First-principles data

Task: estimate the r2SCAN+rVV10 result for the reaction GeH4(g) → GeH3* + H* (dissociative adsorption; GeH3 goes to the Ge atom and H to the Si atom) at neighbouring atoms of two dimers in one row (bare Si and bare Ge) on clean Si(001)-2x1 (lateral cell area of 2.36 nm²) (remark: a state with two lone dangling bonds may have a lower, spin-polarized form).
Answer: zero-point correction to ΔE_rxn, from the separated reactants to the product 0.05 eV

Task: estimate the r2SCAN+rVV10 result for the reaction Br* + H* → HBr(g) (recombinative desorption) at two neighbouring atoms of a step's edge (Si-Br and Si-H) on otherwise hydrogen-terminated Si(001) 2x1 surface with non-rebonded SB-type steps (lateral cell area of 4.73 nm²) (remark: its electronic state is in doubt).
Answer: ZPE correction to the reaction energy, with separated products as the final state -0.09 eV